Calculated properties

Formula, System, Method, Remark, Initial-state O 1s binding-energy shift (relative to its element's mean in the defect-free film) [eV], Initial-state O 1s binding-energy shift (relative to the same atom without the defect) [eV]
InGaZnO₄ in the amorphous phase, "O atom (bonded to 3 In and 1 Ga; 3.26 Å from the defect) at an O vacancy holding one H (charge +1; as H on metal; the missing O was bonded to 1 In, 2 Ga and 1 Zn; nearest metals Ga at 1.9 Å, Zn at 2.1 Å, In at 2.3 Å, Ga at 2.5 Å and Ga at 2.9 Å)", DFT (r2SCAN), "not checked against measurements; a learned potential made the glass; without the cell's charged background, about 0.2 eV higher per unit of positive charge; with the core hole its sign may differ", -0.04, 0.13